Simulation summary

| crystal | space group | system | theory | remark | A(⁹¹Zr) principal value (smallest in magnitude) [MHz] | intermediate-magnitude principal value of the ⁹¹Zr hyperfine tensor [MHz] | ⁹¹Zr principal hyperfine coupling constant of largest magnitude [MHz] |
|---|---|---|---|---|---|---|---|
| monoclinic ZrO2 | P21/c | Zn on Zr's site, charge -1, spin 1/2, about C1 symmetry, nucleus: Zr with 7 O at 2.06 to 2.28 Å, 2.13 Å from the atom with the most spin | HSE06 | this charge is never the stable one; the isotropic part is numerically unsure by about 3 MHz; the isotropic part lacks core polarization | 9.55 | 10.3 | 11.7 |